Computed values

DFT-r2SCAN predicts that a Zn atom (bonded to 4 O at 1.92 to 2.13 Å) in amorphous phase of InGaZnO4 (270 K/ps quench) (undefected host, quenched structure no. 3) (remark: such values missed their lab check; a learned potential made the glass) has a ⁶⁷Zn quadrupolar coupling constant C_Q of 28.1 MHz and a η (EFG) of 0.86.